crystal & symmetry & case & theory & remark & Sc-rich equilibrium activation enthalpy of diffusion via V_Sc, with its most stable site as the zero of energy [eV] & activation energy for Al-vacancy-mediated diffusion at equilibrium under Sc-rich conditions, referenced to the most stable site [eV] & activation energy for Sc-vacancy-mediated diffusion at equilibrium under Al-rich conditions, referenced to the most stable site [eV] & Al-rich equilibrium activation enthalpy of diffusion via V_Al, with its most stable site as the zero of energy [eV] \\
\hline
ScAl & Pm-3m & dissolved Mg, rich limits set by the pure elements or spontaneous vacancies, ignoring other compounds & r2SCAN & this method missed its lab check; this route is in doubt & 4.17 & 3.36 & 1.85 & 4.98 \\